Calculated properties

| compound | symmetry | case | functional | remark | result | lab value |
|---|---|---|---|---|---|---|
| B2NAs | P-4m2, tetragonal | -0.8% uniaxial strain along [001] | HSE06 hybrid DFT | - | calculated smallest direct gap 0.658 eV; energy relative to the unstrained cell 0.861 meV/atom; uniaxial stress, positive in tension -3.491 GPa | - |
| InGaPAs | P3m1, trigonal | -0.8% biaxial strain in the (10-10) plane | r2SCANh | - | calculated smallest direct gap 0.952 eV | - |
| LiScO2 | I41/amd, tetragonal | on the lattice of LiAlO2 | GW (G0W0 from r2SCAN) | - | calculated smallest direct gap 5.982 eV | - |
| Ga2AlP2As | Imm2, orthorhombic | +2% biaxial strain in the (010) plane | mTASK | - | calculated smallest direct gap 2.748 eV | - |
| Fr2CdH4 | I4/mmm, tetragonal | +5.4% shear strain between [001] and [110] | HISS | - | calculated smallest direct gap 2.929 eV; energy relative to the unstrained cell 1.261 meV/atom; shear stress 0.362 GPa | - |
| hexagonal BaBr2 | - | - | GW (G0W0 from r2SCAN) | - | calculated smallest direct gap 6.080 eV | - |
| MgZn3Se2Te2 | P3m1, trigonal | -3.6% biaxial strain in the (0001) plane | GW (G0W0 from r2SCAN) | - | calculated smallest direct gap 1.922 eV | - |
| BeS | P42/mnm | +1.5% biaxial strain in the (001) plane | HSE06 hybrid DFT | - | calculated smallest direct gap 5.058 eV | - |
| Y3AgO6 | P2/m, monoclinic | on the lattice of La3AgO6 | HSE06 hybrid DFT | - | calculated smallest direct gap 2.089 eV | - |
| Ba2SrH3O3Br3 | R3 | - | PBEsol+D3(BJ) | - | calculated smallest direct gap 4.037 eV | - |
| Sr2OPo | P4/nmm | - | HSE06 hybrid DFT | - | calculated smallest direct gap 2.638 eV | - |
| ferroelectric LiNbO3 | R3c | -0.5% biaxial strain in the (11-20) plane | DD-r2SCANH | - | calculated smallest direct gap 5.856 eV | unstrained LiNbO3 (R3c): smallest direct gap = 4.3 eV (single crystal, 298 K, direct transition) |
| orthorhombic InVO4 | - | +1.5% biaxial strain in the (100) plane | DD-r2SCANH | - | calculated smallest direct gap 5.901 eV | - |
| α-Bi2SeO5 | - | -0.8% biaxial strain in the (100) plane | rVV10 | - | calculated smallest direct gap 2.716 eV | - |
| RbPtO6Cl | P312 | - | r2SCAN meta-GGA | - | calculated smallest direct gap 2.275 eV | - |
| Ca6SnS8 | Fm-3m, cubic | - | TM | - | calculated smallest direct gap 1.327 eV | - |
| Li2LaBiTe4 | P2/m, monoclinic | on the lattice of Li2YBiTe4 | r2SCAN+D3(BJ)+SOC | - | calculated smallest direct gap 1.065 eV | - |
| MgV2O6 | C2/m, monoclinic | -3.6% uniaxial strain along [100], other dimensions held | GW (G0W0 from HSE06) | doubtful: a label or description may not fit the structure that was computed | calculated smallest direct gap 5.408 eV | - |
| Ba3Ga2O6 | I4/mmm, tetragonal | on the lattice of Ba3In2O6 | HSE06 hybrid DFT | - | calculated smallest direct gap 2.281 eV | - |
| COS | R3m, rhombohedral | at 3 GPa | r2SCANh | - | calculated smallest direct gap 5.711 eV | - |
| hexagonal InGaO3 | - | -0.75% uniaxial strain along [11-20] | HSE06 hybrid DFT | - | calculated smallest direct gap 3.540 eV | unstrained InGaO3 (β-Ga2O3 type, C2/m): band gap = 3.3 eV (approximate) |
| SrBi2HfO6 | R3, rhombohedral | at 9 GPa | r2SCAN meta-GGA | - | calculated smallest direct gap 3.471 eV | - |
| B2NP | P-4m2, tetragonal | +1% uniaxial strain along [001] | HSE03 | - | calculated smallest direct gap 1.193 eV | - |
| KScCdF6 | P312 | - | DFT (PBEsol) | - | calculated smallest direct gap 5.227 eV | - |